First-principles data

H-terminated Si(110) (apart from the reaction site), band of the antisymmetric Si-Cl stretch of Cl bonded to Si (2 modes per cell) at the reacting site after the step SiHCl3(g) → SiCl3* + H* (at two bonded surface atoms (bare Si and bare Si)), 1.3 nm² surface cell / rev-vdW-DF2 (remark: the product may have lower forms) / harmonic wavenumber (intensity-weighted mean): 536 cm-1